Calculated properties

SG4 run on D022 VNi3 [I4/mmm], +3.38% shear strain between [100] and [001] (remark: without LO-TO splitting) finished: highest optical phonon frequency at Γ = 281 cm^-1
r²SCAN run on AlGa2Y2Sb5 [R3m] (remark: without LO-TO splitting) finished: highest optical phonon frequency at Γ = 309 cm^-1
r²SCAN run on rubidium carbodiimide [C2/m] (remark: without LO-TO splitting) finished: highest optical phonon frequency at Γ = 2000 cm^-1
PET-OMAD-S (machine-learned potential) run on NbPt2 [Immm], +3% shear strain between [100] and [001] (remark: without LO-TO splitting) finished: highest optical phonon frequency at Γ = 198 cm^-1
PBEsol run on PdTi6Sb [Pm-3] (remark: without LO-TO splitting) finished: highest optical phonon frequency at Γ = 326 cm^-1
r²SCAN run on TaCs2OCl5 [I4mm] (remark: without LO-TO splitting) finished: highest optical phonon frequency at Γ = 924 cm^-1
PBEsol run on Cd2AgCuBa2S5 [Cm], +2.25% biaxial strain in (001), no Poisson relaxation (remark: without LO-TO splitting) finished: highest optical phonon frequency at Γ = 291 cm^-1
r²SCAN run on MgCdZn2S4 [Cm], +2.4% biaxial strain in the (001) plane (remark: without LO-TO splitting) finished: highest optical phonon frequency at Γ = 341 cm^-1